1. YMgCd2 [Fm-3m, no. 225]: r2SCAN atomic volume 23.0 Å^3/atom
2. ZnAlSbTe [Cc]: r2SCAN+rVV10 crystal density 4.94 g/cm3, signed distance to the hull of all other phases (positive above) 38 meV/atom, E_coh per atom 3.03 eV/atom
3. CsC2O2 [C2/m, no. 12]: HSE06, on the structure from r2SCAN, of the electrons alone, at long wavelengths HSE06 birefringence 0.281, n (HSE06) 1.617
4. Cs2ThSe3 [Cmcm, no. 63]: r2SCAN magnetic moment per atom 0.00 μ_B/atom
5. LiSi(CN2)N [P3m1, no. 156]: HSE06 atomic volume 9.9 Å^3/atom
6. Zr5Ge3 [P63/mcm, no. 193]: r2SCAN crystal density 7.04 g/cm3, signed distance to the hull of all other phases (positive above) -12 meV/atom, E_coh per atom 5.89 eV/atom, Fermi-level density of states 0.42 per eV per atom; vs observed: density 7.29 g/cm³ (Mn5Si3 type, x-ray density)
7. HfGeS [P4/nmm]: r2SCAN intrinsic resistivity at 300 K 21.3 μΩ·cm
8. Zr3S2 [R32, no. 155]: r2SCAN magnetic moment per atom 0.00 μ_B/atom
9. ordered Zr0.5Ti1.5As [I4/mmm, no. 139]: PBEsol heat of formation -0.97 eV/atom
10. Ta2ReSe6 [Cm, no. 8]: optB88-vdW atomic volume 21.8 Å^3/atom
11. CdSb2S3Br2 [P-3m1, no. 164]: r2SCAN+rVV10 average electron effective mass 0.26 m_0
12. alpha-Zn2V2O7 [C2/c]: r2SCAN magnetic moment per atom 0.00 μ_B/atom
13. ordered K0.5Na0.5 [P63/mmc, no. 194]: r2SCAN atomic volume 55.9 Å^3/atom
14. K2PtSe2 [Immm, no. 71]: r2SCAN theoretical VBM–CBM gap 1.20 eV
15. Ba3Ti2GeO9 [P-3m1, no. 164]: r2SCAN magnetic moment per atom 0.00 μ_B/atom
16. Li2TiWO6 [R3, no. 146]: PBEsol, harmonic lowest Γ-point optical phonon frequency (PBEsol, negative if imaginary) 152 cm^-1, PBEsol maximum zone-center phonon frequency without the nonanalytic term 903 cm^-1, PBEsol frequency of the softest cell-doubling mode (negative values denote imaginary modes) 91 cm^-1, PBEsol frequency of the most unstable phonon mode (negative, or 0 if no mode is unstable) 0 cm^-1, PBEsol highest phonon frequency ω_max 906 cm^-1, PBEsol mean phonon frequency ⟨ω⟩ 379 cm^-1